DFT results

Formula & Symmetry & Method & DOS(E$_F$) [per eV per atom] \\
\hline
tetragonal La$_3$MgZn$_2$ & P4/mmm, No. 123 & DFT (r2SCAN) & 0.95 \\